Formula & Space group & System & Functional & Remark & Result \\
\hline
the reaction Co(CH2CHCH2)(CO)3(g) + 2 SiH2Cl2(g) → CoSi2(s) + 3/2 C2H2(g) + 3 CO(g) + H2(g) + 4 HCl(g) & - & - & RPBE//rev-vdW-DF2 & this method missed its lab check, putting depositions too far uphill & ΔE_el for the reaction 6.93 eV; reaction free energy at 200 °C with each gas at 1 bar 2.25 eV; reaction free energy at 300 °C with each gas at 1 bar 1.39 eV; reaction free energy at 400 °C with each gas at 1 bar 0.53 eV \\
hydroxylated (1̄11) face of monoclinic-phase HfO₂ with singly coordinated OH at 2.3 nm⁻² and bridging OH at 2.3 nm⁻² & - & band of the torsion of OH bonded to Hf (mixed with the motion of the slab's own bonds; one mode per cell) at the reacting site before the step O-H* + TaCl5 → O-TaCl4* + HCl, 1.3 nm² per periodic cell & DFT (PBEsol) & not checked against measurements; less sure, as it couples to atoms that were held; rough, from few k-points & IR intensity per cell summed over both in-plane directions 200 km/mol \\
reaction Ni(EtCp)2* → Ni(EtCp)* + (EtCp)* on Ni/Si-terminated NiSi(111) precovered with 3.9 I per nm² & - & slab cell with a surface area of 1.54 nm² & r2SCAN+rVV10//rev-vdW-DF2 & the same calculation in rev-vdW-DF2 missed its lab check on clean surfaces' barriers; the barrier may be too high, as the path starts above the reactants' lowest state & forward barrier E_a,fwd, referenced to the adsorbed reactant 1.25 eV \\
magnesium cadmium telluride Mg₃CdTe₄ & P4̄3m & Cl in an interstitial position, chemically ordered alloy, elemental reservoirs (Δμ_i = 0 for all species) & rev-vdW-DF2 with HSE06 band edges & a lower state may be missing; not checked against measurements & formation energy (E_F = E_g/2) -0.80 eV; most stable charge state with the Fermi level at midgap -1 e \\
a-SiO_x with x = 1.75 (simulation cell: Si₄₀O₇₀) & - & reaction Si-O + HBr → Si-Br + H-O of one molecule with one Si-O bond, at one Si–O bond (1.65 Å) chosen for its low-lying transition state, where the attacked Si has 3 O and 1 Si neighbors and the leaving O has 2 Si neighbors and a bond angle of 135° & PBE0-D3(BJ) on r2SCAN+rVV10 geometries & the glass is a bond-switching model & calculated band gap E_g at Γ of the pristine host (no molecule present) 6.54 eV; calculated zone-center band gap of the supercell with the intact molecule next to the reaction site 6.54 eV; calculated E_g (Γ point, TS) 6.32 eV; calculated supercell band gap at Γ in the product state 6.60 eV \\
uncovered InP (110) crystal face & - & etch step *PH + HCl(g) → Cl (on 1 In) + *PH-H (HCl splitting its H-Cl bond; once the site has reacted with 1 HCl), A_cell = 1.47 nm² & HSE06-D3(BJ)//r2SCAN+rVV10 & not checked against measurements; a barrierless path may exist & E_act (adsorbed reactants → TS) 0.90 eV; ΔE‡ measured from the separated reactants 0.05 eV; activation energy of the reverse reaction 0.58 eV \\
AlH₃(N(CH₃)₃)(a) → AlH₃(a) + N(CH₃)₃(a) over Mo (110) at an O precoverage of 10.7 per nm² & - & slab cell with a surface area of 1.12 nm² & optB88-vdW//rev-vdW-DF2 & the same calculation in rev-vdW-DF2 missed its lab check on clean surfaces' barriers; the layer has a lower arrangement that the search missed; the layer rearranges into a higher form than its reference, and a lower one may exist; the clean surface was searched harder than the layer; only an estimate, as no saddle converged; further bonds break past the saddle & transition-state destabilisation relative to the clean surface, both energies referenced to the gas (positive = less stable) 0.68 eV \\
otherwise clean, 2×1-reconstructed silicon(001) & - & reaction CH3* + H* → CH4(g) (recombinative desorption) at facing atoms of two dimer rows (Si-CH3 and Ge-H), A_cell = 2.36 nm² & HSE06-D3(BJ)//r2SCAN+rVV10 & r2SCAN+rVV10 missed its lab check on barriers; a bare dimer is flat rather than buckled in some state; a spin crossing wasn't calculated; a structure isn't fully relaxed & E(TS) − E(adsorbed products) 1.12 eV \\
beta-Ga₂O₃ & - & substitutional Ti on the Ga site next to an O vacancy, Ga site with 6 O neighbours at a mean 2.00 Å and O site with 4 Ga neighbours at a mean 2.01 Å, magnetic moment 0 μ_B at q = +3 and 1 μ_B at q = +2 & DD-r2SCAN & one charge is never the lowest (negative U); the pair isn't bound at some charges & mass-weighted lattice relaxation ΔQ between the +3 and +2 charge states 1.69 amu^½ Å; largest single-atom relaxation between charge states +3 and +2 0.13 angstrom \\
amorphous Ta₂O₅ bearing 4.7 OH groups per square nanometer & - & O atom (in C3H7AlO; bonded to C and Al) of the adsorbed product of the step O-H* + O-AlMe(OiPr)* → (O)2Al(OiPr)* + CH4 (earlier: AlMe2(OiPr) monomer binds at O-H and loses Me as CH4), adsorbate coverage of 0.79 per nm² & HSE06 ΔSCF on r2SCAN+rVV10 geometries & its lab check passed, but had no case like this; one small patch, and a learned potential made the glass; the surface is metastable, as it has a lower form; the product may have lower forms & O 1s core-level binding energy (CLBE, from the surface's pre-adsorption vacuum level, aligned to one measured peak) 536.11 eV; O 1s core-level shift with respect to the substrate line 0.79 eV \\
zirconium nitride ZrN & Fm3̄m & stretched along [100] with all other stress components relaxed to a constant 8 GPa hydrostatic pressure, stress and strain in excess of their hydrostatic values & RPBE & past the first instability in r2SCAN & true stress at 10% elongation 30.6 GPa; true stress at 12.5% elongation 31.6 GPa; true stress at 15% elongation 31.2 GPa; true stress at 17.5% elongation 30.3 GPa \\
Ru & P6₃/mmc & F-N complex (off-center substitutional F at the Ru site, interstitial N), 96-atom host supercell & DFT (r2SCAN) & not checked against measurements; may include binding to the vacancy beside F; the interaction reaches far, so further shells and periodic images may matter & E_b of the most stable configuration found (E_b > 0 for attraction) 1.313 eV \\